First-principles data

[DFT-r2SCAN] WOs5Al7 [I4mm]: ωp,a = 4.51 eV, ħω_p,b = 4.51 eV, c-axis plasma energy ħω_p = 0.26 eV